Calculated properties

crystal  system  method  remark  lattice parameter a [angstrom]  lattice parameter b [angstrom]  lattice constant c [angstrom]
polar o-ZrO$_2$ with 6.25% of the cations replaced by Sr and 3.12% of the O sites left vacant as compensation  (111) thin film under -2% biaxial strain, one quasirandom Zr$_{30}$Sr$_2$O$_{62}$ supercell  DFT-LDA  not checked against measurements; the polar phase is strongly distorted  5.160  5.027  5.075